1. Au2GeSb [R-3m], (11-20) surface, 7.9 Å film: hybrid DFT (HSE06) work function 4.70 eV
2. SrMgPdAg [#160], Pt at the Pd position (PtPd), 1-in-8 replacement: DFT (r2SCAN) substitution energy -0.53 eV
3. IrWO₅ [#38], neutral vacant O site (VO) (next to 1 Ir and 1 W), 28-atom host supercell: DFT (r2SCAN) density of states within about 0.4 eV of the Fermi level 0.297 states/eV per atom
4. NaTl₃Cu₄Te₂O₁₂ [#12], Pb at the Tl position (PbTl) (site 2 of 2), 1-in-6 replacement: HSEsol (remark: not the ground state) calculated widest gap near the Fermi level 2.401 eV, calculated gap between filled and empty levels 0.000 eV, net spin moment of the cell 7 μB, largest spin moment on one atom 0.688 μB
5. SrNiCuGa [R3m], Zn substituting for Cu, 1 in 8: DFT (r2SCAN) lattice constant a 4.199 Å, lattice constant c 15.81 Å, mean distance from the doped site to its 6 nearest neighbours 2.510 Å, change in volume per atom 0.604 %
6. Fr₂MgS₂ [#72]: PET-MAD-S 1.6 (machine-learned potential) formation energy -1.44 eV per atom
7. RbLiTe [#129]: MS1 calculated widest gap near the Fermi level 3.055 eV, calculated gap between filled and empty levels 3.055 eV
8. (112̄0) FrCrSe₂ surface [#160], 5.8-Å-thick slab: r²SCAN+SOC net magnetic moment 0.75 μB per atom